First-principles data

crystal, system, method, remark, result
gaseous SbH2(OiPr), name: dihydrido(isopropoxo)antimony, CCSD(T)//ωB97X-D3(BJ), not checked against measurements, vertical ionization energy 9.86 eV; adiabatic electron affinity 0.09 eV; anion vertical detachment energy 1.49 eV
gaseous OsF2, name: osmium difluoride, ωB97M-V//ωB97X-D3(BJ), not checked against measurements, vertical ionization energy 10.17 eV; adiabatic ionization energy 10.03 eV; vertical electron affinity 2.36 eV; adiabatic electron affinity 2.41 eV; anion vertical detachment energy 2.48 eV
gaseous OsS2, name: osmium disulfide, B2GP-PLYP-D3(BJ)//ωB97X-D3(BJ), not checked against measurements, vertical ionization energy 8.86 eV; vertical electron affinity 2.44 eV; adiabatic electron affinity 2.77 eV
gaseous PbI2, name: lead diiodide, ωB97M-V//ωB97X-D3(BJ), not checked against measurements, vertical ionization energy 8.90 eV; adiabatic ionization energy (the cation is rearranged) 8.62 eV; adiabatic electron affinity 2.02 eV